DFT results

* monoclinic Rh3CoGa2 (P2/m): HISS density of states within about 0.2 eV of the Fermi level 0.142 states/eV per atom, spin polarisation near the Fermi level -14.87 %, largest spin moment on one atom 2.512 μB